| formula | symmetry | system | theory | remark | formation enthalpy [eV] |
|---|---|---|---|---|---|
| Cs2MgFeC6N6 | Fm-3m | neutral carbon-site vacancy, 32-atom host supercell, chemical potentials taken from the elemental phases | DFT (r2SCAN) | doubtful: it includes the strain energy of another functional's geometry | 3.26 |